At the MS1 level, neutral interstitial hydrogen in trigonal NaCaYF6 in P3 (27-atom host supercell, chemical potentials taken from the elemental phases) (remark: doubtful: it includes the strain energy of another functional's geometry) shows a formation enthalpy of 2.95 eV.